Computed values

perovskite-type SrTiO3/SrZrO3 superlattice with (001) interfaces, 1 and 1 cation planes in turn, stress-free
functional: PBEsol
remark: not checked against measurements
total energy relative to the perovskite end members (0.5 SrTiO3 + 0.5 SrZrO3): 67.3 meV per formula unit